Simulation summary

| compound | space group | method | density of states within about 0.2 eV of the Fermi level [states/eV per atom] |
|---|---|---|---|
| Sr2Ag3Al | Cm | N12 | 0.608 |